Simulation summary

α-quartz SiO2 (P3221), Hf on Si's site next to S on O's site, charge +3, spin 1/2, about C1 symmetry, nucleus: O with 2 Si at 1.59 to 1.64 Å, 3.01 Å from the atom with the most spin by DD-PBE0 on HSE06 geometries → isotropic ¹⁷O hyperfine coupling a -5.66 MHz, axial ¹⁷O hyperfine coupling b (A∥ = a + 2b) -1.63 MHz, quadrupole coupling eQVzz/h of ¹⁷O -6.06 MHz, net spin on the atom (in its Voronoi cell) 0.010 electrons